Computed values

Crystal	Symmetry	Case	Functional	Distance between the Nb-Al neighbours that the load stretches most (at 0% mean linear strain) [Å]	Distance between the Nb-Al neighbours that the load stretches most (at 0.8% mean linear strain) [Å]	Distance between the Nb-Al neighbours that the load stretches most (at 2% mean linear strain) [Å]	Distance between the Nb-Al neighbours that the load stretches most (at 4% mean linear strain) [Å]	Distance between the Nb-Al neighbours that the load stretches most (at 6% mean linear strain) [Å]	Distance between the Nb-Al neighbours that the load stretches most (at 8% mean linear strain) [Å]
NbAl3	I4/mmm	D0₂₂, equal triaxial tension	r²SCAN	2.875	2.898	2.933	2.992	3.052	3.111